Calculated properties

formula, system, theory, remark, electron affinity (adiabatic) [eV], anion vertical detachment energy [eV]
gaseous TiF2(NH2), name: amidodifluorotitanium, ωB97M-V//ωB97X-D3(BJ), not checked against measurements; a ground state's spin is unsure; spin-contaminated, 0.53, 0.95
gaseous WOCl, name: chlorooxotungsten, PBE0-D3(BJ)//ωB97X-D3(BJ), not checked against measurements; a ground state's spin is unsure, 1.65, 1.78